Compound; Symmetry; System; Method; Remark; Result
HfGeO₄; I4₁/a; Va_Hf⁰, 24-atom simulation cell; GGA-PBEsol; -; "total spin moment m_s of the cell 4 μB; highest spin moment of any atom 0.479 μB"
tetragonal SrWO₄; -; Va_Sr⁰, 24-atom simulation cell; GGA-PBE; -; "total spin moment m_s of the cell 2 μB; highest spin moment of any atom 0.157 μB"
Mg₂SnSiN₄; C2; Bi_Sn, 1/4 substitution; SCAN; -; "total spin moment m_s of the cell 1 μB; highest spin moment of any atom 0.241 μB"
Si3C2Ge; P21; P substituting for C (site 1 of 2), 1 in 8; PBEsol0; doubtful; "total spin moment m_s of the cell 0.000 μB; highest spin moment of any atom 0.000 μB"
Cd₂ZnCl₆; P3̄m1; Ga_Cd, dopant: Ga, 25%; r2SCAN+D3(BJ); -; "total spin moment m_s of the cell 1 μB; highest spin moment of any atom 0.439 μB"
CdTiCl₆; -; Nb_Ti in a sheet, 1/4 substitution; GGA-PBEsol; -; "total spin moment m_s of the cell 1 μB; highest spin moment of any atom 0.390 μB"
Mg₂CoO₄; Fd3̄m; Li_Mg, 1/8 substitution; WC; doubtful; "total spin moment m_s of the cell 0.001 μB; highest spin moment of any atom 2.967 μB"
Ga3Te2Se; -; Sb substituting for Te (site 4 of 4) in a sheet, 8.33% Sb; DFT-LDA; doubtful; "total spin moment m_s of the cell 0.491 μB; highest spin moment of any atom 0.152 μB"
wurtzite BeTe; -; Va_Be⁰, 48-atom simulation cell; HSE06 hybrid DFT; doubtful; total spin moment m_s of the cell 2 μB
cubic perovskite KTaO₃; -; Va_Ta⁰, 40-atom simulation cell; DFT-LDA; -; "total spin moment m_s of the cell 4.985 μB; highest spin moment of any atom 0.475 μB"
ordered ZrS₁.₅Se₀.₅; P3̄m1; Va_S⁰ (site 2 of 3), 36-atom simulation cell; GGA-PBE; doubtful: the moment doesn't fit the electron count, so bands are partly filled on this k-mesh; "total spin moment m_s of the cell 1.47 μB; highest spin moment of any atom 0.345 μB"
Cs3SbAsI9; P3m1; neutral H interstitial, 28-atom cell; r2SCAN meta-GGA; doubtful; "total spin moment m_s of the cell 0.333 μB; highest spin moment of any atom 0.087 μB"
CoAl₂O₄ spinel; -; Au_Co, 1/4 substitution; vdW-DF; doubtful: the moment doesn't fit the electron count, so bands are partly filled on this k-mesh; "total spin moment m_s of the cell 2.375 μB; highest spin moment of any atom 2.702 μB"
Ga3AlN2P2; P3m1; Pb substituting for Al, 1 in 4; r2SCAN meta-GGA; doubtful; "total spin moment m_s of the cell 0.375 μB; highest spin moment of any atom 0.076 μB"
Sn3Si3N8; P-6; neutral N vacancy (next to 1 Si), 28-atom cell; GGA-PBEsol; doubtful; "total spin moment m_s of the cell 0.323 μB; highest spin moment of any atom 0.020 μB"
GeSi5N8; Pm; neutral N interstitial, 28-atom cell; GGA-PBEsol; -; "total spin moment m_s of the cell 1 μB; highest spin moment of any atom 0.295 μB"
Hf₃Zr₂S₃Se₇; P3m1; Cl_S (site 3 of 3), 1/9 substitution; rVV10; doubtful; "total spin moment m_s of the cell 0.473 μB; highest spin moment of any atom 0.061 μB"
NbVO5; Cm; Sn substituting for Nb, 1 in 4; DFT-LDA; doubtful; "total spin moment m_s of the cell 0.267 μB; highest spin moment of any atom 0.026 μB"
HfTiZr₂O₈; Fmm2; H_O (4-fold site), 1/16 substitution; r2SCAN+D3(BJ)-ATM; -; total spin moment m_s of the cell 1 μB
GaBAs₂; R3m; Ga_As⁰ (next to 1 B), 28-atom simulation cell; PBE+D3(BJ); -; "total spin moment m_s of the cell 0.001 μB; highest spin moment of any atom 0.000 μB"
ScBiO₃; R3c; Ti_Sc, 1/6 substitution; GGA-PBEsol; doubtful: the moment doesn't fit the electron count, so bands are partly filled on this k-mesh; "total spin moment m_s of the cell 0.813 μB; highest spin moment of any atom 0.445 μB"
TiP₂S₆; Fdd2; P_S⁰ (site 2 of 3), 36-atom simulation cell; GGA-PBEsol; -; "total spin moment m_s of the cell 0.999 μB; highest spin moment of any atom 0.278 μB"
Fe₇Co; Im3̄m; Au_Co, 1/4 substitution; GGA-PBE; doubtful; total spin moment m_s of the cell 74.67 μB
Ba₂AlTaO₆; P4/mmm; Va_Ta⁰, 40-atom simulation cell; GGA-PBEsol; -; "total spin moment m_s of the cell 5.001 μB; highest spin moment of any atom 0.474 μB"
BeZnO₂; P3m1; Li_Be, 1/9 substitution; LDA+U; doubtful; "total spin moment m_s of the cell 0.315 μB; highest spin moment of any atom 0.053 μB"
calcite CaCO3; R-3c; neutral Li interstitial, 40-atom cell; WC; -; "total spin moment m_s of the cell 1 μB; highest spin moment of any atom 0.439 μB"
ordered Ga₀.₅In₁.₅O₃; R3; Fᵢ⁰, 40-atom simulation cell; rev-vdW-DF2; -; "total spin moment m_s of the cell 1 μB; highest spin moment of any atom 0.128 μB"
KLiAgI₃; Pmm2; Va_Li⁰, 24-atom simulation cell; DFT-LDA; doubtful; "total spin moment m_s of the cell 0.001 μB; highest spin moment of any atom 0.000 μB"
ordered Mo₀.₅W₀.₅Se₂; P3̄m1; Sb_Mo, dopant: Sb, 25%; HSE06 hybrid DFT; doubtful; "total spin moment m_s of the cell 0.375 μB; highest spin moment of any atom 0.160 μB"
InSc3O6; R3; Hg substituting for In, 1 in 4; r2SCAN meta-GGA; -; "total spin moment m_s of the cell 1 μB; highest spin moment of any atom 0.137 μB"
WMoS₃Se; Cm; Sb_S (site 5 of 6), dopant: Sb, 8.33%; GGA-PBE; doubtful: the moment doesn't fit the electron count, so bands are partly filled on this k-mesh; "total spin moment m_s of the cell 0.712 μB; highest spin moment of any atom 0.188 μB"
LuNaSSe; I41md; neutral Na-on-Lu antisite, 32-atom cell; GGA-PBE; doubtful: the moment doesn't fit the electron count, so bands are partly filled on this k-mesh; "total spin moment m_s of the cell 0.876 μB; highest spin moment of any atom 0.092 μB"